compound, space group, case, method, result
La₂NiZnS₆, R3̄, (0001) in-plane biaxial strain of +3%, PBE, V/N 21 Å³/atom
Mg8Se2Te3S3, Pm, -, MACE-MPA-0 (machine-learned potential), formation energy per atom -1.2 eV/atom